Calculated properties

Crystal	Space group	Case	Method	Electron affinity [eV]
GeSiO4	P-421m	(001) surface, 11.2 Å film	LDA	5.70